Calculated properties

formula, symmetry, case, theory, result
ordered CaS0.75Se0.25, #221, -, PBEsol, E_form -2.2 eV per atom
L12 Pt3Ni, -, shear strain of +6.75% between the [110] and [001] directions, r²SCAN, net spin moment 0.4 μB/atom